compound & space group & method & calculated energy band gap [eV] \\
\hline
GeSiO4 & P21 & PBE0@PBE & 6.50 \\